First-principles data

1. interstitial H atom near the interface of a Si2N2O layer on Si(001), 5.6 Å on the Si side of interface 1, coordinated by 2 Si at charge +1 and by 1 Si at charge -1: TASK (remark: one site in one model; shallow levels aren't counted; its depth differs with its charge) stable charge state q for E_F = E_V (Si) 1 e, stable charge state with the Fermi level at the conduction band minimum of Si -1 e
2. N on Si's site near the interface of SiO2 on Si(001) (model 2), 8.3 Å from interface 1 on the Si side: HISS (remark: one site in one model; shallow levels aren't counted) stable charge state q for E_F = E_V (Si) 1 e, stable charge state with the Fermi level at the conduction band minimum of Si -1 e